[DFT-PBEsol] CaZrNi2Sb2 (R3m), (11-20) surface, 4.3 Å film: IP = 3.6 eV